Simulation summary

Crystal, Theory, Nearest-neighbour O_ads–Ru_surf distance [Å], Nearest-neighbour C_ads–Ru_surf distance [Å], Nearest-neighbour H_ads–Ru_surf distance [Å], Adsorbate O–C bond length [Å], Maximum C-C bond length within the adsorbate [Å], Adsorbate C–H bond length [Å]
cyclo[CCH(O)CH2CH2CCHCH2CH2] adsorbed on Ru(0001), rev-vdW-DF2, 1.96, 2.08, 1.89, 1.42, 1.55, 1.16